bare W(110), C atom (bonded to 2 H and 2 C; C-C 1.52 Å; one of 3 alike) of intact adsorbed HexSH, coverage 0.88 per nm² by r2SCAN on r2SCAN+rVV10 geometries (remark: at best metastable, as a reacted form is lower) -> Bader charge of C (ground state) 0.05 e, Bader charge of C (with the core hole, counting its charge) -1.06 e, adsorbate's gain of Bader electrons with the core hole (which overstates the charge transfer) 0.37, range of the initial-state C 1s shifts over the like atoms (highest less lowest) 0.17 eV
Cu2O(100) with 5.6 bridging OH per nm² (a model of copper's native oxide) versus methylated amorphous SiO2 (a model of SiOCH), with 2.8 Si-CH3 and 1.4 OH per nm², initial uptake of bis(ethylcyclopentadienyl)ruthenium with no inhibitor, precursor at 10 Pa by transition-state theory on rev-vdW-DF2//r2SCAN+rVV10 (no better than guessing on published processes) (remark: this method missed its lab check on sticking probabilities; first steps on ideal surfaces, not a film's selectivity; one patch of a glass that a learned potential made; the slab may have a lower form; this approach missed its lab check on selectivity; uptake on SiOCH may be too high; uptake on oxidised Cu may be too high) -> log10 of the uptake rate on oxidised Cu over that on SiOCH (250 °C) 7.1, log10 of the uptake rate on oxidised Cu over that on SiOCH (350 °C) 5.4
hafnium diboride (HfB2) in No. 191, Cu_{i} diffusion by RPBE on r2SCAN geometries (remark: not checked against measurements; may not be converged with the cell's size) -> solution energy at the highest saddle (against bulk Cu) 9.87 eV
a-In-Ga-O (cation ratio In:Ga = 3:1), O atom (bonded to 3 In; 2.52 Å from the defect) at interstitial H (charge -1; as H on metal; nearest metals In at 1.8 Å, In at 2.1 Å, In at 3.1 Å, In at 3.5 Å and In at 3.7 Å) by HSE06 on r2SCAN geometries (remark: such values missed their lab check; a learned potential made the glass; usually not the lowest form at this charge) -> quadrupole coupling C_Q of ¹⁷O 3.60 MHz
3C-SiC in F-43m, Cd on C's site, charge +1, 3 unpaired electrons, no free-carrier scattering, 1e20 defects/cm³ by PBEsol (partly with r2SCAN force constants) + T-matrix and Boltzmann transport (remark: the same calculation in r2SCAN missed its lab check on dopants that give free carriers; the defect's scattering is probably a little low; leaves out scattering by the defect's spin or reorientation; from a small supercell, whose images affect the defect strongly) -> mean phonon-defect scattering rate (2 THz) 450 ns⁻¹, mean phonon-defect scattering rate (3 THz) 15 ns⁻¹, mean phonon-defect scattering rate (4 THz) 14 ns⁻¹, mean phonon-defect scattering rate (6 THz) 55 ns⁻¹, mean phonon-defect scattering rate (8 THz) 160 ns⁻¹, mean phonon-defect scattering rate (12 THz) 150 ns⁻¹
gaseous TaCpCl4, name: tetrachloro(cyclopentadienyl)tantalum by ωB97M-V//ωB97X-D3(BJ) -> change in the cation's energy on relaxing from the neutral's geometry -0.79 eV, change in the anion's energy on relaxing from the neutral's geometry -0.23 eV
amorphous oxide with a metal composition of In:Ga:Zn = 10:1:1, O atom (bonded to 3 In and 1 Ga; to 2 In and 1 Ga without the defect; 2.83 Å from the defect) at an O vacancy holding one H (charge -1; as H on metal; the missing O was bonded to 2 In and 1 Ga; nearest metals Ga at 2.0 Å, In at 2.7 Å, In at 3.0 Å, In at 3.1 Å and In at 3.4 Å) by LAK on r2SCAN geometries (remark: such values missed their lab check; a learned potential made the glass; it may ionize in a larger cell; metals trap two of the electrons, and in HSE06 such forms are almost never as stable as charge +1; includes a lasting rearrangement of the glass) -> quadrupole coupling C_Q of ¹⁷O 2.26 MHz
monoclinic hafnium oxide, N_{i}, charge +3, C1 symmetry, atom: the defect's N, with 2 O and 2 Hf as neighbours by r2SCAN meta-GGA -> single-atom (Einstein) wavenumber (stiffest axis, with all other atoms held) 1018 cm-1, single-atom (Einstein) wavenumber (middle axis, with all other atoms held) 961 cm-1, single-atom (Einstein) wavenumber (softest axis, with all other atoms held) 467 cm-1
gas-phase dissociation ZrF4(OMe2) → ZrF4 + Me2O by ωB97M-V//ωB97X-D3(BJ) (remark: not checked against measurements) -> bond dissociation energy at 0 K 0.87 eV
hafnon (hafnium silicate), H_{i}–Al_{Si} center, charge 0, C1 symmetry, local vibrational mode: the 2nd highest of 4, a bend or wag of H across its bond to O by RPBE at r2SCAN's lattice (remark: may lie within the host's longitudinal optical band) -> harmonic wavenumber 1145 cm-1
Sn5Rh3Y2 in No. 36, r2SCAN structure, axes a < c < b by HSE06 + Boltzmann transport with a constant mean free path (remark: not checked against measurements) -> transverse orbital magnetoresistance Δρ/ρ (averaged over three axes, with field times mean free path at 100 T nm) 3.6 %, transverse orbital magnetoresistance Δρ/ρ (averaged over three axes, with field times mean free path at 1000 T nm) 82 %, longitudinal orbital magnetoresistance Δρ/ρ (averaged over three axes, with field times mean free path at 100 T nm) 1.4 %, longitudinal orbital magnetoresistance Δρ/ρ (averaged over three axes, with field times mean free path at 1000 T nm) 23 %
diamond cubic silicon in No. 227, S_{Si}, charge +1, spin 1/2, about C3v symmetry, nucleus: S with 4 Si at 2.42 to 2.46 Å, part of the defect, 2.45 Å from the atom with the most spin by r2SCAN on HSE06 geometries (remark: the isotropic part lacks core polarization) -> isotropic ³³S hyperfine coupling a 308 MHz, axial ³³S hyperfine coupling b (A∥ = a + 2b) 0.32 MHz
amorphous phase of InGaZnO4 (270 K/ps quench), O atom (bonded to 3 Ga at 1.80 to 1.99 Å), defect-free, quenched sample 4 by LAK on r2SCAN geometries (remark: such values missed their lab check; a learned potential made the glass) -> quadrupole coupling C_Q of ¹⁷O 4.19 MHz
bare, unpassivated (110) NiAl, F atom (bonded to 2 Al of the surface; one of 2 alike) of reacted NF3 (split into N (on Al and Ni) and 3 × F (on Al)), coverage 1.08 per nm² by r2SCAN ΔSCF on r2SCAN+rVV10 geometries (remark: not checked against measurements; other products may be lower) -> core-level F 1s binding-energy shift (relative to F bonded to N in gaseous NF3, after adding the adsorbate-free surface's work function) -4.86 eV, initial-state part of the F 1s shift (relative to F bonded to N in gaseous NF3, after adding the adsorbate-free surface's work function) -1.72 eV, final-state (screening) part of the F 1s shift (relative to F bonded to N in gaseous NF3, after adding the adsorbate-free surface's work function) -3.14 eV
amorphous organosilicate dielectric (SiCOH) with a CH2 bridge fraction of 0.25 (model composition Si32C16O48H32), reaction Si-O + NH3 → Si-NH2 + H-O of one molecule with one Si-O bond, at one 1.62 Å bond picked as typical, with the attacked Si bonded to 4 O, and the leaving O to 2 Si at an angle of 144° to the bond by rev-vdW-DF2 on r2SCAN+rVV10 geometries (remark: not checked against measurements; the glass is a bond-switching model) -> energy of the molecule beside the bond before it reacts (relative to the free gas and the empty glass) -0.05 eV
GeFI⁺ + I + 2e⁻ channel in electron ionization of gaseous GeFI2 by r2SCAN-D4//ωB97X-D3(BJ) (remark: not checked against measurements) -> thermochemical threshold energy at 0 K 10.49 eV